{"formula": "the gas-phase ligand exchange HfCl4 + SiH3N(CH3)2 → Hf(N(CH3)2)Cl3 + SiH3Cl", "xc": "transition-state theory with Eckart tunneling on CCSD(T)//ωB97X-D3(BJ)", "remark": "not checked against measurements; its basis overbinds saddles with such heavy atoms, so the barrier is probably too low", "log10 of the rate constant in cm³ molecule⁻¹ s⁻¹ (100 °C, high-pressure limit)": -18.9, "log10 of the rate constant in cm³ molecule⁻¹ s⁻¹ (200 °C, high-pressure limit)": -18.1, "log10 of the rate constant in cm³ molecule⁻¹ s⁻¹ (300 °C, high-pressure limit)": -17.6, "log10 of the rate constant in cm³ molecule⁻¹ s⁻¹ (400 °C, high-pressure limit)": -17.2}
{"formula": "interstitial F in amorphous In-Ga-Zn oxide (In:Ga:Zn = 2:3:1)", "case": "at a site where it rests at charge -1 as a fluoride ion, with F bonded to Zn at 1.99 Å, In at 2.22 Å, Fermi level at the conduction band minimum, against ½F2", "xc": "HSE06", "remark": "a learned potential made the glass; not checked against measurements; one site in one model", "formation energy (charge -1) [eV]": -3.07}
{"formula": "gas-phase addition reaction of WOCl4 with HI giving W(OH)Cl4I", "xc": "transition-state theory with Eckart tunneling on ωB97M-V//ωB97X-D3(BJ)", "remark": "not checked against measurements; may be far slower at low pressure", "log10 of the rate constant in cm³ molecule⁻¹ s⁻¹ (100 °C, high-pressure limit)": -28.4, "log10 of the rate constant in cm³ molecule⁻¹ s⁻¹ (200 °C, high-pressure limit)": -25.3, "log10 of the rate constant in cm³ molecule⁻¹ s⁻¹ (300 °C, high-pressure limit)": -23.3, "log10 of the rate constant in cm³ molecule⁻¹ s⁻¹ (400 °C, high-pressure limit)": -21.8}
{"formula": "amorphous InGaZnO4 of low density (5.53 g/cm³)", "case": "In atom (with a share of the trapped electrons; neighbours O at 2.06, 2.11 and 2.14 Å; nearest metal In at 2.87 Å; 2.76 Å from the defect) at an O vacancy (charge 0; the missing O was bonded to 3 In and 1 Ga; nearest metals In at 2.2 Å, Ga at 2.2 Å, In at 2.4 Å, In at 2.8 Å and In at 3.0 Å)", "xc": "r2SCAN", "remark": "not checked against measurements; a learned potential made the glass; with the core hole its sign may differ", "initial-state In 1s binding-energy shift (relative to its element's mean in the defect-free film) [eV]": 0.46, "initial-state In 1s binding-energy shift (relative to the same atom without the defect) [eV]": 0.42}
{"formula": "TaSi2", "sg": "P6_222", "case": "Mg_{i} defect", "xc": "PBEsol on r2SCAN geometries", "remark": "not checked against measurements; it pushes an atom of Si off its site", "solution energy (against bulk Mg) [eV]": 5.34}
{"formula": "AlOs", "sg": "Pm-3m", "case": "Os_{Al} defect", "xc": "PBEsol + dilute-defect thermodynamics", "remark": "not checked against measurements; uses lower magnetic states in which it wasn't relaxed", "effective (Arrhenius) formation energy at 300 °C (stoichiometric crystal) [eV]": 1.11, "effective (Arrhenius) formation energy at 300 °C (0.2 at.% excess Al) [eV]": 2.21, "effective (Arrhenius) formation energy at 300 °C (0.2 at.% excess Os) [eV]": 0.00}
{"formula": "pair of neutral Sn and Tl atoms in vacuum", "case": "best candidate found for the electronic ground state", "xc": "scalar-relativistic r2SCAN", "energy of the next electron configuration found above the lowest (1.2 Å apart) [eV]": 0.25, "energy of the next electron configuration found above the lowest (1.3 Å apart) [eV]": 0.93, "energy of the next electron configuration found above the lowest (2 Å apart) [eV]": 0.35, "energy of the next electron configuration found above the lowest (2.2 Å apart) [eV]": 0.21, "energy of the next electron configuration found above the lowest (2.4 Å apart) [eV]": 0.65, "energy of the next electron configuration found above the lowest (2.6 Å apart) [eV]": 0.99}
{"formula": "reaction Mo(PhEt)* → Mo* + PhEt* on Mo(321)", "case": "PhEt: ethylbenzene", "xc": "harmonic transition-state theory on r2SCAN+rVV10//rev-vdW-DF2", "remark": "the same calculation in rev-vdW-DF2 missed its lab check on barriers; the barrier may be too low, as DFT didn't follow the whole path", "log10 of the forward rate constant in s⁻¹ (200 °C)": 3.2, "log10 of the forward rate constant in s⁻¹ (300 °C)": 5.0, "log10 of the forward rate constant in s⁻¹ (400 °C)": 6.3, "log10 of the backward rate constant in s⁻¹ (300 °C, per site at unit coverages)": 6.4}